Q: What does r²SCAN+rVV10 give for CaIrBr6 (C2/m)?
A: The E_VBM − E_VBM(opposite spin) is 0.18 eV.